We ran DFT-r2SCAN on Ni4TiS4 [I-42m, No. 121] and found that its formation energy is -0.66 eV/atom.

When AlAuGeSe4 [I-4, No. 82] is calculated with MACE-MPA-0 (machine-learned potential), the formation energy is -0.41 eV/atom.

We ran PET-OMat-S (machine-learned potential) on arsenic monosulfide (AsS) [P6_3mc, No. 186] (remark: doubtful: it includes the strain energy of another functional's geometry) and found that its formation energy is 0.37 eV/atom. Experimentally, As4S4 (realgar, P21/c) has a formation enthalpy of -33.533 kcal/mol (298 K).

When GaMnZr2Hf3Sb2 [Amm2, No. 38] (moments aligned ferromagnetically) is calculated with MS1 (remark: doubtful: it includes the strain energy of another functional's geometry), the formation energy is -0.46 eV/atom.

When BiAsSe3 [P2_1/m, No. 11] is calculated with SCAN+rVV10, the formation energy is -0.17 eV/atom.

When Cs2InH5 [P4/mmm] is calculated with DFT-PBEsol, the formation energy is -0.14 eV/atom.

When Ti4N5 [I4/m, No. 87] is calculated with optB88-vdW (remark: doubtful: it includes the strain energy of another functional's geometry), the formation energy is -1.98 eV/atom.

We ran PBEsol+D3(BJ) on Al4GaAs2Sb3 [I-4m2, No. 119] (remark: doubtful: it includes the strain energy of another functional's geometry) and found that its formation energy is -0.13 eV/atom.

We ran r²SCAN+rVV10 on NiAg2 [P-3m1, No. 164] and found that its formation energy is 0.24 eV/atom.

When In3MgCa4 [R-3m, No. 166] is calculated with PET-OMat-S (machine-learned potential), the formation energy is -0.40 eV/atom.

When Mo8W2Ta [C2/m, No. 12] is calculated with DFT-r2SCAN, the formation energy is -0.06 eV/atom.

When Au5Cr2Si [Pbam, No. 55] is calculated with DFT-r2SCAN (remark: not the ground state), the formation energy is 0.01 eV/atom.

When MoNb3C4 [I4/mmm, No. 139] is calculated with PET-MAD-S 1.6 (machine-learned potential), the formation energy is -0.48 eV/atom.

We ran DFT (LDA) on ordered Ga0.2Al0.8N [Imm2, No. 44] and found that its formation energy is -1.48 eV/atom.

When HfSrSb2 [R-3m, No. 166] is calculated with DFT-PBEsol, the formation energy is -0.76 eV/atom.

When NaCl-type mercuric selenide (rock-salt (B1) input geometry) is calculated with DFT-r2SCAN, the formation energy is -0.12 eV/atom. When HgSe (sphalerite, F-43m) is measured, the formation enthalpy is -58.6 kJ/mol.

When ThSi2-type yttrium disilicide is calculated with r²SCAN+SOC, the formation energy is -0.58 eV/atom.

When SrBa2P2O8 [R-3m, No. 166] is calculated with DFT-r2SCAN, the formation energy is -3.20 eV/atom.

When Ca2MgTl4Al2 [P-1] (P-1 order with 33% unlike pairs) is calculated with BEEF-vdW (remark: doubtful: it includes the strain energy of another functional's geometry), the formation energy is -0.01 eV/atom.

We ran DFT-PBEsol on Ga4Co6FeMn [I4/mmm, No. 139] and found that its formation energy is -0.24 eV/atom.

We ran WC on Ni7Ta [C2/m, No. 12] (remark: doubtful: it includes the strain energy of another functional's geometry) and found that its formation energy is -0.17 eV/atom.

We ran DFT-r2SCAN on Ag2TeS [Cmc21] and found that its formation energy is -0.05 eV/atom.

We ran PET-OMAD-S (machine-learned potential) on Mo3NbSe6Te2 [P3m1, No. 156] (remark: doubtful: it includes the strain energy of another functional's geometry) and found that its formation energy is -0.62 eV/atom.

When C11H15AuCl2N2O2 [P1, No. 1] is calculated with DFT (LDA) (remark: doubtful: it includes the strain energy of another functional's geometry), the formation energy is -0.31 eV/atom.